Task: estimate the DD-RSH-CAM result for Mo_{Al} in α-aluminium trifluoride (space group #167) (remark: the carriers may be the host's own; a charge may not be stable).
Answer: max. stable charge state q 3 e

Q: What does CCSD(T)//ωB97X-D3(BJ) give for H⁺ fragment ion production via e⁻ + InH3(AsH3) → InH2(AsH3) + H⁺ + 2e⁻ in the gas phase (remark: not checked against measurements)?
A: The 0 K thermochemical limit for the reaction is 16.70 eV.

Task: estimate the ωB97M-V/SMD//B3LYP-D4 result for the first transition state in the aqueous cleavage of the Si-O bond of C8H24O4Si4 (SMILES C[Si]1(C)O[Si](C)(C)O[Si:1](C)(C)[O:2][Si](C)(C)O1, between its mapped atoms) by OH⁻ (3 further explicit waters, etchant at 1 mol/L, associative path; at this point: Si-O forms).
Answer: Wiberg bond order (WBO) of the silicon–oxygen bond to the leaving group 0.61, central Si atomic charge (IAO) 1.65 e, IAO partial charge of the leaving oxygen atom -1.02 e and Wiberg index of the developing Si···O bond 0.21

Q: What does r2SCAN+rVV10 give for a Si atom (in C2H6ClSi; bonded to 2 C and Cl, and to Ir of the surface) of reacted SiMe2Cl2 (split into C2H6ClSi (on Ir) and Cl (on Ir)) on Ir(111) (clean surface) (θ = 0.98 nm⁻²) (remark: other products may be lower)?
A: The interatomic distance between bonded Si and C atoms is 1.87 Å, the interatomic distance between bonded Si and Cl atoms is 2.23 Å, the distance from adsorbate Si to the bonded surface Ir atom is 2.32 Å and the height above the topmost non-hydrogen atom of the adsorbate-free surface is 2.4 Å.

Q: What does DFT (r2SCAN) give for Cl substituting for Si at the Σ5 (210)[001] symmetric tilt grain boundary in fluorite NiSi2 (one solute atom per 1.30 nm²) (remark: not checked against measurements)?
A: The min E_seg vs. substitutional solute in bulk NiSi2 (E_seg < 0: segregation favored) is -2.02 eV.

Q: What does DFT (r2SCAN) give for an O atom (bonded to 2 In and 1 Ga; 3.77 Å from the defect) at an O vacancy (charge +2; the missing O was bonded to 3 In and 1 Ga; nearest metals In at 2.2 Å, Ga at 2.3 Å, In at 2.5 Å, In at 2.6 Å and Ga at 3.8 Å) in amorphous InGaO_x (In/Ga = 1/1) (remark: such values missed their lab check; a learned potential made the glass)?
A: The ¹⁷O QCC (C_Q) is -3.04 MHz and the electric-field-gradient (EFG) asymmetry η is 0.15.

Q: What does harmonic transition-state theory on rev-vdW-DF2 give for loss of one F atom from adsorbed SiCl2F2 to the surface, forming SiCl2F* and F*, on Si-terminated Mo3Si(110) (remark: this method missed its lab check on barriers; DFT didn't follow the whole path)?
A: The decadic logarithm of the forward rate coefficient in s⁻¹ at 200 °C is 8.6, the decadic logarithm of the forward rate coefficient in s⁻¹ at 300 °C is 9.2, the decadic logarithm of the forward rate coefficient in s⁻¹ at 400 °C is 9.6, the log10 of the reverse reaction rate per site in s⁻¹ at unit coverages and 300 °C is 2.4 and the base-10 logarithm of the reactive sticking coefficient at 300 °C is -4.2.

Q: What does r2SCAN ΔSCF give for a nearest-neighbor F_{i}–P_{N} pair in α-gallium mononitride (charge +3, atom: P with 2 N at 1.71 to 1.79 Å and 3 Ga at 2.15 to 2.59 Å, part of the defect) (remark: such values missed their lab check, which had only other elements)?
A: The ΔE_B(P 2p) relative to P_Ga (q = +2) is -2.68 eV, the initial-state contribution to the P 2p core-level shift relative to substitutional P on the Ga site in charge state +2 is -2.36 eV and the final-state contribution to the P 2p core-level shift relative to P on the Ga site in charge state +2 is -0.32 eV.